| Crystal | Symmetry | System | Functional | Remark | Result |
|---|---|---|---|---|---|
| aminated monoclinic-phase HfO2(001) surface with 3.8 nm⁻² bridging NH2 plus 3.8 nm⁻² bridging OH | - | band of the rock of CH3 bonded to Si (mixed with the antisymmetric Si-C stretch of CH3 bonded to Si; the 2nd highest in wavenumber of 3 such; 2 modes per cell) at the reacting site after the step N-H* + SiMe3(NMe2) → N-SiMe3* + HNMe2, 1.1 nm² cell | r2SCAN+rVV10 | the product may have lower forms | portion of the band attributable to the stated motion 64 % |
| ordered Hf0.5Zr0.5O2 | Pc | defect pair of Hf-site W and interstitial O, polar orthorhombic phase, Hf and Zr in alternate (001) planes, charge -1, spin 1/2, about C1 symmetry, nucleus: Hf with 7 O at 2.07 to 2.26 Å, 3.6 Å from the atom with the most spin | DD-PBE0 on HSE06 geometries | hardly checked against measurements for such a metal; the isotropic part lacks core polarization | ¹⁷⁷Hf Fermi contact hyperfine interaction 9.74 MHz; dipolar ¹⁷⁷Hf hyperfine coupling constant T (A∥ = a_iso + 2T) 0.60 MHz |
| reaction Ti(CH3)2Cp2(g) + SiH3N(CH3)2(g) → TiSi(s) + 16/7 CpH(g) + HN(CH3)2(g) + H2(g) + 4/7 CH4(g) | - | - | rev-vdW-DF2 | this method missed its lab check, putting depositions too far uphill | reaction energy without zero-point or thermal corrections 0.77 eV; Gibbs free energy change at 200 °C for gaseous reactants and products each at 1 bar -1.11 eV; Gibbs free energy change at 300 °C for gaseous reactants and products each at 1 bar -1.49 eV; Gibbs free energy change at 400 °C for gaseous reactants and products each at 1 bar -1.86 eV |
| surface reaction Ir(CH2CHCH2)(CO)3_ads → Ir(CO)3_ads + CH2CHCH2_ads on Ir(111) with an O precoverage of 7.4 × 10¹⁴ atoms/cm² | - | 1.61 nm² cell | harmonic transition-state theory on optB88-vdW//rev-vdW-DF2 | the same calculation in rev-vdW-DF2 missed its lab check on clean surfaces' barriers; the barrier may be far too high, as the path may not begin at the reactant's lowest pose; a lower path, on which other bonds change too, may exist; may be too fast, as any rise to the separated fragments isn't counted | log10 of the reactive sticking probability at 300 °C, assuming no blocking by the layer -2.2 |